antiferrodistortive SrTiO3, Au(Ti) defect, charge 0, spin 1/2, about C1 symmetry, nucleus: Sr with 12 O at 2.62 to 2.97 Å, 3.38 Å from the atom with the most spin
functional: HSE06
remark: this charge is never the stable one; some of the distortion may be the host's own
quadrupole coupling eQVzz/h of ⁸⁷Sr: 9.44 MHz
field-gradient asymmetry η: 0.42
net spin on the atom (in its Voronoi cell): -0.001 electrons
net d spin on the atom (in its PAW sphere): -0.001 electrons